Computed values

RbTlS (space group Pnma)
functional: r²SCAN+rVV10
c-axis hole effective mass: 0.93 m₀
hole effective mass along b: 3.9 m₀
hole effective mass along the a axis: 5.1 m₀

Hf-Mn-Ga compound Hf2MnGa (space group P4/mmm)
functional: r2SCAN meta-GGA
DOS at the Fermi level: 0.19 per eV per atom

Rb3TlF7 (rubidium thallium fluoride) (space group Cm)
functional: HSE06 hybrid DFT
largest magnitude of the magnetisation integrated over one F-centred atomic sphere: 0.26 μ_B

CaAu4Al (space group Cmcm)
functional: r2SCAN meta-GGA
interband contribution to ε_2 at 3 eV: 4.6
interband contribution to ε_2 at 5 eV: 4.8

Y-Rh-Sn compound YRhSn (space group Pnma)
functional: r2SCAN meta-GGA
mean atomic volume: 21.5 Å3/atom

Th3P4-type U3As4 (space group I-43d)
functional: r2SCAN meta-GGA
ΔH_f: -1.08 eV atom⁻¹
experimental value: formation enthalpy = -720 kJ/mol (298 K)

ScAlTeO6 (space group P-31c)
functional: HSE06 hybrid DFT
theoretical band gap: 5.29 eV

alpha-ZnC2O4·2H2O
functional: r²SCAN+rVV10
E_above_hull: 36 meV atom⁻¹
cohesive energy per atom: 4.59 eV atom⁻¹
density: 2.72 g/cm3

CaAcBiTe (calcium actinium bismuth telluride) (space group R3m)
functional: r²SCAN shifted to the HSE06 gap+SOC
refractive index extrapolated to infinite wavelength: 3.17
ion-clamped dielectric constant: 10.0
589 nm refractive index: 3.39
long-wavelength birefringence: 0.056
birefringence at a wavelength of 589 nm: 0.074
direct optical absorption onset E_onset at 1 μm⁻¹: 1.06 eV

V-Cr-Ga compound V4CrGa4 (space group I4/mmm)
functional: r2SCAN meta-GGA
V 3d partial density of states at the Fermi level per eV per V atom: 0.92
Cr 3d partial density of states at the Fermi level per eV per Cr atom: 0.72
Ga 4s partial density of states at the Fermi level per eV per Ga atom: 0.023
Ga 4p partial density of states at the Fermi level per eV per Ga atom: 0.12

NaCo2FeF8 (space group Cmmm)
functional: r²SCAN+U
⟨μ_spin(Co)⟩ including induced moments: 3 μ_B
⟨μ_spin(Fe)⟩ including induced moments: 5 μ_B

MgMoF5 (magnesium molybdenum fluoride) (space group C2/c)
functional: r²SCAN+U shifted to the HSE06 gap
index of refraction at 589 nm for light polarized 21° from the c-axis: 1.53
RI at 589 nm (vibration direction 46° from a): 1.54
n_b(589 nm): 1.56

Ba-Ca-Au compound Ba3Ca2Au2 (space group C2/m)
functional: r2SCAN meta-GGA
single-crystal elastic constant C44: 11.7 GPa
single-crystal elastic constant C55: 5.3 GPa
single-crystal elastic constant C66: 11.0 GPa
single-crystal elastic constant C15: 1.5 GPa
single-crystal elastic constant C25: -2.0 GPa
single-crystal elastic constant C35: 3.8 GPa

Sc4BiSb2As (space group P2/m)
functional: r2SCAN meta-GGA
remark: metallic, and in good metals electrons carry most of the heat
bulk/shear modulus ratio: 1.69
longitudinal wave speed c_L: 4.67 km/s
shear sound velocity: 2.69 km/s
Debye-averaged speed of sound: 2.98 km/s
Debye temperature: 305 K
minimum lattice thermal conductivity: 0.66 W m-1 K-1

C17H9ClN2O2 (space group P-1)
functional: r²SCAN+rVV10 shifted to the HSE06 gap
refractive index extrapolated to infinite wavelength: 1.90
ion-clamped dielectric constant: 3.59
589 nm refractive index: 1.98
long-wavelength birefringence: 0.346
birefringence at a wavelength of 589 nm: 0.405
reciprocal dispersive power: 14

Mg-Ag-Au-Zn compound Mg3Ag3AuZn2 (space group P-62m)
functional: r2SCAN meta-GGA
ΔH_f: -0.19 eV atom⁻¹

Ta-Ru-Os-Al compound TaRuOsAl (space group F-43m)
functional: r2SCAN meta-GGA
per-atom electron population of the occupied Al(3p) states: 2.3
occupied Al 3p band centre relative to E_F: -4.25 eV

Ba8AuZn2 (space group C2/m)
functional: r2SCAN meta-GGA
⟨V_Bader⟩(Ba): 41.1 Å3
⟨V_Bader⟩(Au): 54.5 Å3
⟨V_Bader⟩(Zn): 50.7 Å3

Ba-Pd-Ag-Sn compound Ba2Pd4AgSn3 (space group P-4m2)
functional: r2SCAN meta-GGA
DOS at the Fermi level (SOC included): 0.54 per eV per atom

Rb4PdP2Se8 (space group P-1)
functional: r²SCAN+rVV10
⟨V_Bader⟩(Rb): 28.8 Å3
⟨V_Bader⟩(Pd): 21.0 Å3
⟨V_Bader⟩(P): 15.3 Å3
⟨V_Bader⟩(Se): 36.9 Å3

Sr2MgAsP (space group Cmc2_1)
functional: r²SCAN+rVV10
⟨V_Bader⟩(Sr): 20.8 Å3
⟨V_Bader⟩(Mg): 7.1 Å3
⟨V_Bader⟩(As): 43.4 Å3
⟨V_Bader⟩(P): 46.0 Å3

HfTi4Ni (space group P4/mmm)
functional: r2SCAN meta-GGA
theoretical band gap: 0.00 eV

Ca3RuC4 (calcium ruthenium carbide) (space group C2/m)
functional: r2SCAN meta-GGA
spectral reflectance R(λ) at 450 nm: 39 %
spectral reflectance R(λ) at 550 nm: 39 %
spectral reflectance R(λ) at 633 nm: 39 %
spectral reflectance R(λ) at 650 nm: 40 %

Nb-W-Zn compound NbWZn4 (space group F-43m)
functional: r2SCAN meta-GGA
C_abs/V of a small sphere in water (400–700 nm): 11 μm²/μm³
C_abs/V of a small sphere in water (700–1350 nm): 4.6 μm²/μm³